First-principles data

the silver magnesium gallium selenide AgMg2GaSe4 in Pmn21 was studied in r2SCAN, where its modulus of rigidity equals 17 GPa and its Young's modulus equals 47 GPa. TcTe7S4O27F in P1 (compare: mixture) was studied in PBEsol against the same mixture relaxed again, where its PBEsol energy relative to the mixture of competing phases equals 65 meV/atom. Within r2SCAN, Cr3C6Sb2Te2 in P-3m1 (remark: the magnetic order is undecided) is found to have a site magnetic moment (max.) of 3.37 Bohr magnetons, a Js of 0.14 T, a Fermi-level spin polarization magnitude of 15 % and a min(E_non-FM) − EFM of -162 meV per magnetic atom. the hafnium mercury boride Hf3Hg4B4 in P-3m1 was studied in r2SCAN, where its D_calc equals 13.61 g/cc, its cohesive energy equals 4.72 eV per atom and its D(EF) equals 0.352 per eV per atom. Within r2SCAN, Hf4ZnTl2C2 in R3m is found to have an enthalpy of formation of -0.51 eV per atom. Within HSE06, the cesium samarium yttrium sulfide Cs2SmYS4 in Pmma (remark: 4f levels left out) is found to have a calculated min. direct gap of 3.12 eV and a calculated E_gap with SO coupling of 3.07 eV. TiGe6NbMoF24 in C2/c was studied in r2SCAN+U+rVV10, where its D_calc equals 3.80 g/cc and its decomposition energy (negative if stable) equals 28 meV/atom. Within r2SCAN+U, lutetium pyrogermanate (Lu2Ge2O7) in C2/m is found to have a total magnetic moment per atom of 0.00 μ_B/atom. the V-Zn compound VZn in Cmme was studied in r2SCAN, where its D_calc equals 7.16 g/cc, its decomposition energy (negative if stable) equals 22 meV/atom, its cohesive energy equals 3.14 eV per atom and its D(EF) equals 0.49 per eV per atom. Within r2SCAN+rVV10, the lead lanthanum sulfide Pb5La2S8 in C2/m is found to have a total magnetic moment per atom of 0.00 μ_B/atom. CuGaGeTe4 in I-4 was studied in r2SCAN+rVV10, where its D_calc equals 5.80 g/cc, its decomposition energy (negative if stable) equals -1 meV/atom and its cohesive energy equals 3.24 eV per atom. β-vanadium pentoxide was studied in r2SCAN+U+rVV10, where its exfoliation energy equals 24.5 meV/Å^2 and its exfoliation energy E_exf (dispersion term omitted) equals 6.3 meV/Å^2.